DFT results

Crystal & Symmetry & Functional & Reflectance (450 nm) [%] & Reflectance (550 nm) [%] & Reflectance (633 nm) [%] & Reflectance (650 nm) [%] \\
\hline
tetragonal Ga$_2$InIr$_3$ & #123 & r2SCAN meta-GGA & 41 & 46 & 49 & 50 \\